Simulation summary

free-standing wurtzite (P6_3mc) ZnO(11-20) slab with 10 cation layers, 2 H2O adsorbed on each surface per 29 Å² cell
functional: r²SCAN+rVV10
remark: not checked against measurements; sensitive to the arrangement of H
⟨q_Bader⟩ of cations in cation layer 1 (numbered from the higher-E_vac side): 1.30 e
⟨q_Bader⟩ of cations in cation layer 2 (numbered from the higher-E_vac side): 1.27 e
⟨q_Bader⟩ of cations in cation layer 3 (numbered from the higher-E_vac side): 1.27 e
⟨q_Bader⟩ of cations in cation layer 4 (numbered from the higher-E_vac side): 1.27 e
⟨q_Bader⟩ of cations in cation layer 5 (numbered from the higher-E_vac side): 1.27 e
⟨q_Bader⟩ of cations in cation layer 6 (numbered from the higher-E_vac side): 1.27 e